Compound; Space group; Method; Shear modulus [GPa]; Young's modulus [GPa]
SrCd2Sb2; P-3m1, No. 164; r2SCAN+rVV10; 21; 54
Y2AlGe3; Pnma, No. 62; PBEsol; 45; 113
RbSb2Se4; P-1, No. 2; r2SCAN+rVV10; 12; 30
Nb2Ni3Se8; Pbam; r2SCAN; 25; 59